Simulation summary

binary-encounter-Bethe (BEB) theory on Hartree-Fock orbitals with an ωB97M-V threshold run on gaseous YCl2(OSiMe3), name: dichloro(trimethylsiloxo)yttrium (remark: not checked against measurements) finished: 100 eV total electron ionisation (EI) cross-section = 22.4 Å², 200 eV total electron ionisation (EI) cross-section = 17.6 Å², 500 eV total electron ionisation (EI) cross-section = 10.3 Å², 1000 eV total electron ionisation (EI) cross-section = 6.20 Å²
r2SCAN run on N on O's site near the interface of amorphous Al2O3 on amorphous InGaZnO4, 0.4 Å into the amorphous Al2O3 from interface 2, at a site bonded to 2 Al + 2 In (remark: one site in one model; includes a wider rearrangement of the stack; the same calculation in HSE06 missed its lab check) finished: U_eff (q = +1) = -0.15 eV, U_eff (q = 0) = -0.02 eV
RPBE//r2SCAN+rVV10 run on Si(111), with one Cl on each top Si atom, etch step Cl(g) → Cl (on the site's own Si), with the surface's Si-Si and Si-Si (the named bond) parted, and Si-Cl formed (the first reaction of Cl• near the Si-Si back bond of (*Si)2SiCl2; once the site has reacted with 1 Cl2), 1.15 nm² cell (remark: r2SCAN+rVV10 missed its lab check on barriers; an adsorbed atom starts beneath the surface; another bond may react more easily; includes the strain of a crowded layer; semilocal DFT tends to lower or remove radicals' barriers; without the halogen atom's spin-orbit coupling) finished: apparent activation barrier relative to the separated reactants = 0.33 eV
LC-ωPBE-D3(BJ)/SMD//B3LYP-D4 run on H3PO4-induced splitting of SiF3-NHCH3 (SiCN model cluster) at its Si–N bond under aqueous conditions, explicit solvation by 3 further H2O, 1 mol dm⁻³ etchant, by an associative mechanism (remark: this method missed its lab check; ωB97M-V's Si-N barriers are far below those from measured etch rates) finished: effective activation Gibbs energy at 25 °C (maximum rise above the lowest preceding minimum, reactants included) = 68.7 kJ mol⁻¹, log10(k_Eyring/s⁻¹) per bond at 25 °C with 1 mol/L etchant = 0.8
r2SCAN run on amorphous phase of In-Ga-Zn-O with 5:1:3 cation stoichiometry, In atom (bonded to 6 O; 3.91 Å from the defect) at an O vacancy holding one H (charge -1; as H on metal; the missing O was bonded to 2 In and 2 Zn; nearest metals In at 1.7 Å, In at 2.0 Å, Zn at 2.3 Å, Zn at 2.9 Å and Ga at 3.6 Å) (remark: such values missed their lab check, which had only other elements; a learned potential made the glass; it may ionize in a larger cell; metals trap two of the electrons, and in HSE06 such forms are almost never as stable as charge +1) finished: ¹¹⁵In NMR quadrupolar coupling parameter C_Q = -205 MHz, η (EFG) = 0.66
RPBE ΔSCF on r2SCAN+rVV10 geometries run on bare Ir(111) slab, surface Ir atom (bonded to 9 Ir, and to C of the adsorbate; 0.1 Å above the adsorbate-free surface's top heavy atom) beside reacted MgCp2 (split into C5H5Mg (on Ir) and C5H5 (on Ir)), adsorption density 0.98 nm⁻² (remark: its lab check passed, but had no case like this; other products may be lower) finished: Ir 4f7/2 BE (vs. EF, one-point calibration to experiment) = 60.52 eV, Ir 4f7/2 chemical shift referenced to the substrate's own Ir 4f7/2 line = -0.29 eV
LAK on r2SCAN geometries run on amorphous ternary oxide containing indium and zinc in a mole ratio of 1 to 1, H atom (of a hydroxyl; nearest O at 1.009 and 1.64 Å; its O has In at 2.11 Å (which has 5 O), In at 2.28 Å (5 O), In at 2.36 Å (5 O)) at an O vacancy holding two H (charge +2; as one H on metal and a hydroxyl; the missing O was bonded to 3 In; nearest metals In at 1.9 Å, In at 2.3 Å, In at 2.7 Å, Zn at 3.3 Å and Zn at 3.4 Å) (remark: such values missed their lab check, which had only other elements; a learned potential made the glass; includes a lasting rearrangement of the glass) finished: ²H quadrupolar coupling constant (C_Q) = 0.176 MHz, η (EFG) = 0.12
LAK on r2SCAN geometries run on amorphous phase of In-Ga-Zn-O with 1:3:6 cation stoichiometry, Zn atom (bonded to 4 O; 1.91 Å from the defect) at an O vacancy (charge +2; the missing O was bonded to 2 Ga and 1 Zn; nearest metals Ga at 1.8 Å, Zn at 1.9 Å, Ga at 2.7 Å, In at 3.1 Å and Zn at 3.1 Å) (remark: such values missed their lab check; a learned potential made the glass) finished: nuclear quadrupole coupling constant C_Q of ⁶⁷Zn = 40.6 MHz